DFT results

Crystal & Case & Method & Remark & Segregation energy at the preferred site with respect to the substitutional position in bulk Cu (negative = exothermic) [eV] \\
\hline
Y at the Σ11 (113)[1-10] symmetric tilt grain boundary in fcc Cu & one solute atom per 0.85 nm² & DFT-PBEsol & the same calculation in r2SCAN missed its lab check & -0.63 \\